Computed values

According to r2SCAN meta-GGA, In₂YBa₃O₆ (P-3m1, no. 164) has an EFG tensor eigenvalue Vzz for Y of -3.15 ×10²¹ V/m², an electric field gradient asymmetry η at the yttrium nucleus of 0.00, an EFG tensor eigenvalue Vzz for In of -9.33 ×10²¹ V/m², an electric field gradient asymmetry η at the indium nucleus of 0.00, an abs(CQ) for In of 174 MHz and a highest In NQR frequency of 29.0 MHz.
According to r2SCAN+rVV10, InPb₂LiBr₆ (R3, no. 146) has an EFG tensor eigenvalue Vzz for Li of 0.00 ×10²¹ V/m², an EFG tensor eigenvalue Vzz for In of 1.43 ×10²¹ V/m², an electric field gradient asymmetry η at the indium nucleus of 0.00, an abs(CQ) for In of 26.7 MHz and a highest In NQR frequency of 4.45 MHz.
According to r2SCAN meta-GGA, IrRu₃Sc₄ (I4/mmm, no. 139) has an EFG tensor eigenvalue Vzz for Sc of 0.29 ×10²¹ V/m², an electric field gradient asymmetry η at the scandium nucleus of 0.65, an abs(CQ) for Sc of 1.54 MHz and a highest Sc NQR frequency of 0.316 MHz.
At the r2SCAN meta-GGA level, Ni5CuIn2 (Pbam) shows an EFG tensor eigenvalue Vzz for Cu of -3.33 ×10²¹ V/m², an electric field gradient asymmetry η at the copper nucleus of 0.16, an abs(CQ) for Cu of 17.7 MHz, a highest Cu NQR frequency of 8.90 MHz, an EFG tensor eigenvalue Vzz for In of -0.76 ×10²¹ V/m² and an electric field gradient asymmetry η at the indium nucleus of 0.28.